Zr6CrN7 [R-3m], neutral Cr-on-Zr antisite (site 3 of 3), 42-atom cell, from the pure elements by DFT-PBEsol (remark: doubtful: it relaxed to a cell whose proportions differ from the given one's by over 8%) → formation energy 3.6 eV